* TiSi2 (titanium disilicide) (P3212), Cr at the Si position, 1 in 18: PBEsol substitution energy E_sub 2.12 eV